| compound | symmetry | theory | D_calc [g/cm^3] | mean NN distance [Å] | cell parameter a [Å] | c lattice constant [Å] | average distance from the Re site to its 6 nearest neighbors [Å] |
|---|---|---|---|---|---|---|---|
| PtReSe4 | P3m1 | rev-vdW-DF2 | 8.939 | 2.531 | 3.621 | 11.41 | 2.554 |